Compound  System  Theory  Remark  200 °C forward rate constant, log10(k/s⁻¹)  300 °C forward rate constant, log10(k/s⁻¹)  400 °C forward rate constant, log10(k/s⁻¹)  Common logarithm of the rate constant of the back reaction in s⁻¹ per site, at 300 °C and unit coverages
reaction CCHC* → CHC* + C* on Ru(0001) precovered with 3.9 CO per nm²  1.02 nm² surface supercell  harmonic transition-state theory on optB88-vdW//rev-vdW-DF2  the same calculation in rev-vdW-DF2 missed its lab check on clean surfaces' barriers  3.6  5.4  6.6  3.4
the reaction AlH2* → AlH* + H* on Mo(110)  -  harmonic transition-state theory on optB88-vdW//rev-vdW-DF2  the same calculation in rev-vdW-DF2 missed its lab check on barriers; no saddle, as the path falls straight to the products  13.0  12.9  12.9  11.7